| Crystal | Space group | Method | Volume after relaxation with a machine learning potential [A^3/atom] | MLFF-predicted E_form after MLFF relaxation [eV per atom] | ML-potential decomposition energy (negative if stable, all structures relaxed with the same potential) [meV atom⁻¹] |
|---|---|---|---|---|---|
| CoBaP | P6₃/mmc | the learned potential PET-OMATPES, at its own relaxed structure and not DFT's | 23.45 | -0.710 | 202 |
| Mo₃N₄S₇Cl₄ | P1 | the learned potential PET-MAD, at its own relaxed structure and not DFT's | 25.68 | -0.591 | 73 |
| Ni₉Mg₁₄Ca₆ | Fm3̄m | the learned potential PET-OMATPES, at its own relaxed structure and not DFT's | 19.63 | -0.052 | 85 |
| NbTi₂EuN₄ | P6₃/mmc | the learned potential PET-OMATPES, at its own relaxed structure and not DFT's | 11.11 | -1.561 | 52 |
| RhAl₂FeO₆ | P3m1 | the learned potential PET-OMATPES, at its own relaxed structure and not DFT's | 9.99 | -2.155 | 103 |
| CoK₂I₃F | Cm | the learned potential PET-OMATPES, at its own relaxed structure and not DFT's | 40.59 | -1.510 | 52 |
| MnAgF₄ | P1̄ | the learned potential PET-OMATPES, at its own relaxed structure and not DFT's | 13.89 | -2.298 | 28 |
| Li4Zr5S11 | R-3m | the learned potential PET-MAD, at its own relaxed structure and not DFT's | 20.39 | -1.666 | 123 |
| CuIr₂Tb₂B | C2/m | the learned potential PET-OMat, at its own relaxed structure and not DFT's | 16.08 | -0.391 | 271 |
| Ba4BiCrO4 | C2/c | the learned potential PET-OMATPES, at its own relaxed structure and not DFT's | 25.64 | -2.254 | 137 |
| IrNiLiO₄ | Imma | the learned potential PET-OMATPES, at its own relaxed structure and not DFT's | 10.56 | -1.213 | 44 |
| AlIr₃NiHf₉ | P6₃/mmc | the learned potential PET-OMATPES, at its own relaxed structure and not DFT's | 18.72 | -0.637 | 60 |